{"compound": "otherwise clean GaAs(110)", "system": "reaction C2H5* → H* + C2H4(g) (β-hydride elimination; the group's β H atom goes to a surface As atom that is bonded to its site) at two bonded surface atoms (Ga-C2H5 and bare As), 1.35 nm² cell", "method": "r2SCAN+rVV10", "new H-As bond length in the product [Å]": 1.51}